Computed values

rev-vdW-DF2 run on HCOOH* → HCOO* + H* on Mo(110) precovered with 10.7 O/nm², simulation cell of 1.12 nm² in the surface plane (remark: the layer has a lower arrangement that the search missed; counts from the reactant's rearranged layer; the top may be too high, as its layer is in a higher form than the reactant's) finished: O-H bond length in the transition state (breaking bond) = 1.33 angstrom, ν_imag of the transition state (magnitude, slab frozen) = 1150 cm⁻¹, net QTAIM charge on the adsorbate in the transition state = -0.39 e, ΔE_ZPE‡ for the forward reaction = -0.16 eV
rev-vdW-DF2 run on CH3OH* → CH3O* + H* on Ru(10-15) finished: O-H bond length in the transition state (breaking bond) = 1.34 angstrom, ν_imag of the transition state (magnitude, slab frozen) = 1280 cm⁻¹, net QTAIM charge on the adsorbate in the transition state = -0.30 e, ΔE_ZPE‡ for the forward reaction = -0.22 eV
rev-vdW-DF2 run on HCOOH* → HCOO* + H* on Rh(111) precovered with 6.0 Cl/nm², simulation cell of 1.01 nm² in the surface plane finished: O-H bond length in the transition state (breaking bond) = 1.95 angstrom, ν_imag of the transition state (magnitude, slab frozen) = 282 cm⁻¹, net QTAIM charge on the adsorbate in the transition state = -0.52 e, ΔE_ZPE‡ for the forward reaction = -0.18 eV
rev-vdW-DF2 run on the reaction H2O* + F* → HF* + OH* on W(110) finished: O-H bond length in the transition state (breaking bond) = 2.06 angstrom, H-F bond length in the transition state (forming bond) = 0.96 angstrom, ν_imag of the transition state (magnitude, slab frozen) = 363 cm⁻¹, net QTAIM charge on the adsorbate in the transition state = -0.72 e, ΔE_ZPE‡ for the forward reaction = -0.06 eV